First-principles data

We ran DFT-HSE06 on K2PtCl6-type rubidium hexachlorozirconate and found that its calculated VBM–CBM gap is 4.8 eV.

We ran DFT-HSE06 on monoclinic In2AgSe3I [Cm] and found that its calculated smallest direct gap is 1.36 eV.